compound & space group & case & method & remark & result \\
\hline
Al$_2$C$_3$Nb$_2$Ti$_3$ & No. 166 & neutral point defect C$_{i}$, 40-atom host supercell & r2SCAN+D3(BJ) & - & density of states within about 0.4 eV of the Fermi level 0.358 states/eV per atom \\
HfZrCo2Zn2 & Pm & - & PBEsol & - & density of states within about 0.4 eV of the Fermi level 0.598 states/eV per atom; energy of mixing from ZrCoZn and HfCoZn in the Cmcm structure 1.001 meV/atom \\
Al$_3$Sc$_3$Si$_2$Zn & No. 189 & point defect Au$_{Zn}$, doped with 25% gold & TASK & - & density of states within about 0.4 eV of the Fermi level 0.423 states/eV per atom \\
Bi$_4$RhZn & No. 123 & - & r2SCAN+SOC & doubtful & density of states within about 0.4 eV of the Fermi level 0.421 states/eV per atom \\
Sc6PtTe2 & P31m & neutral Pt-on-Sc antisite (11-fold site), 27-atom cell & PBEsol & - & density of states within about 0.4 eV of the Fermi level 0.986 states/eV per atom \\
Ti4In3 & P63/m & - & vdW-DF3-opt1 & - & density of states within about 0.4 eV of the Fermi level 1.087 states/eV per atom \\
Sc4STe5 & P-1 & - & r2SCAN & - & density of states within about 0.4 eV of the Fermi level 0.203 states/eV per atom \\
NiV$_5$ & No. 65 & - & r2SCAN+rVV10 & - & density of states within about 0.4 eV of the Fermi level 1.157 states/eV per atom \\
Ir$_2$La$_2$PdZn & No. 12 & - & LDA & - & density of states within about 0.4 eV of the Fermi level 0.485 states/eV per atom \\
Ca$_3$Ni$_7$Zn$_2$ & No. 12 & point defect Cu$_{Zn}$, 1-in-6 replacement & optPBE-vdW & - & density of states within about 0.4 eV of the Fermi level 0.754 states/eV per atom \\
Al$_6$TaV & No. 123 & point defect Zr$_{Ta}$, 1-in-4 replacement & r2SCAN & - & density of states within about 0.4 eV of the Fermi level 0.238 states/eV per atom \\
CrSe$_8$Ta$_3$ & No. 187 & neutral point defect He$_{i}$, 36-atom host supercell & rMS-RPBEl & not the ground state & density of states within about 0.4 eV of the Fermi level 0.554 states/eV per atom; spin polarisation near the Fermi level 10.99 %; net spin moment of the cell 9.354 μB; largest spin moment on one atom 2.637 μB \\
fcc rhodium & - & point defect Gd$_{Rh}$, 1-in-27 replacement & HSE06 & - & density of states within about 0.4 eV of the Fermi level 0.907 states/eV per atom; spin polarisation near the Fermi level -1.13 %; net spin moment of the cell 6.342 μB; largest spin moment on one atom 7.031 μB \\
Ca$_2$CuPd$_2$ & No. 71 & neutral point defect V$_{Pd}$, 30-atom host supercell & r2SCAN & - & density of states within about 0.4 eV of the Fermi level 0.356 states/eV per atom \\
BaMnP$_2$Rh & No. 119 & point defect Co$_{Mn}$, 1-in-5 replacement & PBEsol & - & density of states within about 0.4 eV of the Fermi level 0.509 states/eV per atom \\
ordered NbW$_{0.5}$Mo$_{0.5}$Se$_4$ & No. 1 & neutral point defect V$_{Nb}$ (site 1 of 2), 24-atom host supercell & optB88-vdW & doubtful: the cells may differ in a second way, such as a distortion that only some of them made, so their differences needn't come from the stated change & density of states within about 0.4 eV of the Fermi level 0.450 states/eV per atom \\
AuBiPd$_2$ & No. 225 & point defect Si$_{Bi}$, 1-in-8 replacement & PBEsol & - & density of states within about 0.4 eV of the Fermi level 0.371 states/eV per atom \\
hexagonal niobium diboride & - & point defect Te$_{B}$, 1-in-16 replacement & optPBE-vdW & - & density of states within about 0.4 eV of the Fermi level 0.439 states/eV per atom \\
TiCoAl & Cmcm & neutral Al vacancy, 36-atom cell & PBEsol & - & density of states within about 0.4 eV of the Fermi level 0.858 states/eV per atom \\
As$_2$Te$_5$ & No. 12 & neutral point defect As$_{Te}$ (2-fold site), 35-atom host supercell & r2SCAN+D3(BJ) & - & density of states within about 0.4 eV of the Fermi level 0.231 states/eV per atom \\
Ag$_{14}$GaSn & No. 38 & neutral point defect V$_{Ag}$ (site 2 of 7), 32-atom host supercell & r2SCAN & - & density of states within about 0.4 eV of the Fermi level 0.289 states/eV per atom \\
Fe$_5$Sc & No. 191 & - & PBEsol & - & density of states within about 0.4 eV of the Fermi level 0.983 states/eV per atom; spin polarisation near the Fermi level -0.05 %; largest spin moment on one atom 1.895 μB \\
Ce$_3$Sb$_5$Ti & No. 193 & point defect Cd$_{Sb}$ (8-fold site), 1-in-20 replacement & PBEsol & - & density of states within about 0.4 eV of the Fermi level 2.704 states/eV per atom; spin polarisation near the Fermi level 47.79 %; net spin moment of the cell 8.011 μB; largest spin moment on one atom 0.589 μB \\
TiMo3S5Se3 & Cm & Sb substituting for Se (site 2 of 3), 1 in 6 & LDA & - & density of states within about 0.4 eV of the Fermi level 0.525 states/eV per atom \\
HfPt$_2$Se$_8$Sn & No. 2 & - & mTASK & - & density of states within about 0.4 eV of the Fermi level 0.139 states/eV per atom \\
cubic AlPt$_3$ & - & point defect Si$_{Pt}$, doped with 16.7% silicon & LAK & - & density of states within about 0.4 eV of the Fermi level 0.394 states/eV per atom \\
MnFeCo3NiPd2 & C2/m & - & r2SCAN & - & density of states within about 0.4 eV of the Fermi level 0.630 states/eV per atom; spin polarisation near the Fermi level -56.14 %; largest spin moment on one atom 3.805 μB; energy of mixing from MnFeCo3Ni3 and MnFeCo3Pd3 in the C2/m structure 14.56 meV/atom \\
GeRu$_5$ & No. 10 & - & WC & - & density of states within about 0.4 eV of the Fermi level 1.078 states/eV per atom \\
Zr3S3Se2Te & P3m1 & P substituting for Se (site 2 of 2), 25% P & r2SCAN+SOC & - & density of states within about 0.4 eV of the Fermi level 0.208 states/eV per atom \\
L12 CoPt$_3$ & - & point defect Zr$_{Co}$, 1-in-8 replacement & N12 & - & density of states within about 0.4 eV of the Fermi level 1.289 states/eV per atom; spin polarisation near the Fermi level -40.33 %; largest spin moment on one atom 1.857 μB \\
MgLaPt4Al2 & R-3m & neutral Pt interstitial, 32-atom cell & r2SCAN & - & density of states within about 0.4 eV of the Fermi level 0.360 states/eV per atom \\
palladium & No. 225 & point defect Ta$_{Pd}$, doped with 1.85% tantalum & PBEsol & - & density of states within about 0.4 eV of the Fermi level 1.612 states/eV per atom \\